Simulation summary

Within HSE, Y4TeS5 (C2/m) is found to have a calculated min. direct gap of 1.11 eV.
Dy4Te3S4 (C2/m) was studied in HSE (remark: 4f levels left out), where its calculated min. direct gap equals 2.10 eV.
Ba3MnNb2O9 (P-3m1) was studied in HSE, where its calculated min. direct gap equals 2.98 eV and its calculated E_gap with SO coupling equals 2.86 eV.
Within HSE, CuZn2GaTe4 (I-42m) is found to have a calculated min. direct gap of 1.68 eV, a calculated E_gap with SO coupling of 1.42 eV, a density of 5.67 g/cc and an energy above the convex hull of competing phases of 3 meV atom⁻¹.